Calculated properties

r2SCAN meta-GGA gives delta-WN (P-6m2) a rigidity modulus of 175 GPa and a Young's modulus (Y) of 459 GPa. Experiment gives WN (phase not stated) a Young's modulus of 390 GPa (single crystal).
r²SCAN+rVV10 gives a Pd(111)/HfSiO4(101) (zircon type) stack (remark: this method failed a lab check: a work of adhesion's change between two substrates) an interfacial work of separation of 1.29 J/m², a work of adhesion Wad (at most 2γ_metal) of 1.29 J/m² and a contact angle (CA) of 108 °.
r²SCAN+rVV10 predicts that Fm-3m Au(111) on R-3m KLaTe2(10-14) (remark: this method failed a lab check: work of separation) has an interfacial work of separation of 0.905 J/m².
r²SCAN+rVV10 predicts that rutile RuO2(100) on top of bcc W(111), lattice match 4 has an interfacial work of separation of 4.48 J/m², a minimum distance across the interface d_min of 1.90 Å and a work function of the film minus that of the substrate of 1.55 eV.
r²SCAN+rVV10 predicts that 2L-SnSb2Te4 (remark: this method failed a lab check: work of separation) has a work of adhesion of 0.328 J/m².
r²SCAN+rVV10 with HSE06 band edges predicts that monolayer BiOI stacked on monolayer InSe (remark: this method failed a lab check: barrier for holes) has a VBO (bottom layer relative to the top layer) of 0.393 eV.
HSE06 with spin-orbit coupling where it matters, averaged at 300 K, over all directions gives Cd3Te2S (P3m1) an average effective mass of holes with the HSE06 hybrid functional of 0.31 m_e.
r²SCAN+rVV10 with HSE06 band edges gives monolayer α-In2Se3 (octahedral In down) on 1T-TaSe2 (remark: this method failed a lab check: a barrier's change between two contacts, against spectra) an electron injection barrier of -0.115 eV and a hole injection barrier of 1.65 eV.
r²SCAN+rVV10 predicts that cubic TaC(100) on top of tetragonal SnO2(100) has a minimum distance across the interface d_min of 2.08 Å and a dipole-induced potential shift at the interface of -2.20 eV.
r2SCAN meta-GGA gives rhombohedral MgCdO2 (R-3m) a rigidity modulus of 77 GPa and a Young's modulus (Y) of 198 GPa.
r²SCAN+rVV10 with HSE06 band edges predicts that a Bi(0001)/HfO2(−111) (baddeleyite structure) stack has an electron injection barrier of 2.03 eV.
r²SCAN+rVV10 predicts that body-centered tetragonal In(001) on top of cubic Sr3SnO(100) has an interfacial work of separation of 1.25 J/m², a minimum distance across the interface d_min of 3.19 Å and a work function of the film minus that of the substrate of 0.974 eV.
r²SCAN+rVV10 with HSE06 band edges predicts that a tetragonal Zn3P2(100)/tetragonal ZnSnP2(110) stack has a VBO (film relative to the substrate) of 0.466 eV and a CBO (film relative to the substrate) of -0.0798 eV.
r²SCAN+rVV10 with HSE06 band edges predicts that the monoclinic HfTe3(001)/rhombohedral CdCN2(01-12) interface (remark: this method failed a lab check: a barrier's change between two metals on one substrate) has an electron injection barrier of 3.06 eV and a hole injection barrier of 0.535 eV.
r2SCAN meta-GGA predicts that cubic Ta3SiN4 (Pm-3m) has a rigidity modulus of 86 GPa and a Young's modulus (Y) of 236 GPa.
r²SCAN+rVV10 with HSE06 band edges gives a cubic KZnF3(100)/tetragonal La2O2Te(102) stack a VBO (film relative to the substrate) of -3.93 eV and a CBO (film relative to the substrate) of -0.174 eV.
r²SCAN+rVV10 gives fcc Cu(111) on top of orthorhombic BaSi2O5(100) (remark: this method failed a lab check: work of separation) an interfacial work of separation of 0.360 J/m².
r²SCAN+rVV10 gives antifluorite Mg2Si(110) on top of orthorhombic ZrGeTe4(010), lattice match 2 an interfacial work of separation of 0.457 J/m², a minimum distance across the interface d_min of 2.54 Å and a dipole-induced potential shift at the interface of -0.749 eV.
r²SCAN+rVV10 predicts that δ-NbN(100) on top of orthorhombic SrH2(001) (remark: this method failed a lab check: work of separation) has an interfacial work of separation of 1.18 J/m².
r²SCAN+rVV10 gives tetragonal Ba2Nb5O9(001) on top of tetragonal V3B2(100) an interfacial work of separation of 3.19 J/m², a minimum distance across the interface d_min of 1.93 Å and a work function of the film minus that of the substrate of -0.611 eV.
a dielectric-dependent hybrid with spin–orbit coupling gives PbHfO3/PbTiO3 on KTaO3(001) (remark: this method failed a lab check: barrier for electrons) a CBO (second layer relative to the first layer) of -0.377 eV.
r²SCAN+rVV10 gives I4/mmm Ba4As2O(001) on R-3c GaF3(10-14) an interfacial work of separation of 0.612 J/m², a minimum distance across the interface d_min of 2.60 Å and a dipole-induced potential shift at the interface of -2.32 eV.
HSE06 with spin–orbit coupling predicts that InP0.0625Sb0.9375/MgTe on MgTe(110) has a VBO (first layer relative to the second layer) of 1.56 eV, a computed bandgap of the first layer of 0.0630 eV and a computed bandgap of the second layer of 3.01 eV.
r²SCAN+rVV10 with HSE06 band edges gives Fm-3m Cu(100) on Fd-3m Lu2Ti2O7(100) (remark: this method failed a lab check: a barrier's change between two metals on one substrate) an electron injection barrier of 1.34 eV and a hole injection barrier of 2.93 eV.